First-principles data

Formula, Space group, System, Functional, Ionisation energy [eV]
YPSe4, P-1, "2D sheet, 1-layer-thick film", HSE06+D3(BJ), 6.62